Computed values

## Al8SbAs7 (F-43m), Zn on Al's site, an ordered alloy, on the 16e site with 3 As + 1 Sb neighbours at a mean 2.49 Å
DFT-r2SCAN results
Bader charge of the Zn atom in charge state -1: 0.53 e

## MnCl$_{2}$(10$\bar{1}$4), reaction Mn(THF)* + 2 Cl* → Mn vacancy + MnCl2(THF)(g) at a top Mn atom (originally bonded to 5 Cl), 1.58 nm² cell
RPBE//r²SCAN+rVV10 results
remark: not checked against measurements
desorption energy of the etching product: 0.80 eV

## α-cristobalite SiO2(101) with 4.9 single silanols per nm², band of the bend of OH bonded to Ir and Si (one mode per cell) at the reacting site after the step O-H* + Ir(EtCp)(cod) → O-Ir(cod)* + EtCpH (cod = 1,5-cyclooctadiene), 1.6 nm² cell
DFT-PBEsol results
remark: such values missed their lab check in r2SCAN+rVV10; another conformer than in r2SCAN+rVV10; the product may have lower forms
harmonic frequency: 1090 cm-1

## amorphous In-Ga-O with In:Ga = 1:1, O atom (bonded to 1 In and 2 Ga; 1.79 Å from the defect) at an O vacancy with one H 2.4 Å away (charge -1; as H on metal; the missing O was bonded to 1 In and 2 Ga; the metals nearest to the vacant site are Ga at 1.3 Å, In at 1.9 Å, Ga at 2.2 Å, Ga at 3.6 Å and In at 3.6 Å)
HSE06 on r²SCAN geometries results
remark: such values missed their lab check; a learned potential made the glass; metals trap two of the electrons, and in HSE06 such forms are almost never as stable as charge +1
nuclear quadrupole coupling constant C_Q of ¹⁷O: 5.53 MHz